Computed values

Ni (Fm-3m, #225), (001) face, 8.7 Å thick film by PBE -> density of states within about 0.2 eV of the Fermi energy 1.647 states/eV per atom, spin polarization P close to the Fermi level -79.02 %, largest atomic spin magnetic moment 0.713 Bohr magnetons
GaIn5N6 (Pmm2, #25), N-site Se (Se(N)) (site 2 of 4), 1 in every 12 substituted by PBE -> lattice parameter a 3.572 Å, unit-cell edge length b 10.85 Å, unit cell dimension c 5.033 Å, ⟨dNN⟩ (dopant site, 4-fold coordination) 2.592 Å, volume change per atom 6.183 %
Ge2Si4W3 (C2/m, #12), (010) face, 9.1 Å thick film by PBE (remark: doubtful: it includes the strain energy of another functional's geometry) -> surface energy per unit area 2.07 J/m2
CaCdCl4 (C2/m) by PBEsol+D3(BJ) (remark: doubtful) -> hole eff. mass (directional harmonic avg.) 1.524 m₀